With GGA-PBEsol, we obtain for rhombohedral Ni5AuSn6 (R-3, No. 148) (external pressure of 4 GPa) a lowest optical phonon at the zone centre (negative if imaginary) of 69.99 cm⁻¹.

Calculations on cubic LaNiBi (F-43m, No. 216) with WC yield a theoretical smallest direct gap of 0.598 eV.

Calculations on tetragonal BaSr2Zr3O9 (P4/mmm, No. 123) with HSE yield a volume of 14.3 Å³/atom.

With r2SCAN+D3(BJ), we obtain for orthorhombic BiN2F5 (Immm, No. 71) (remark: doubtful: the differences between the cells may be largely numerical noise or rounding; without LO-TO splitting) a top optical phonon of 2420 cm-1.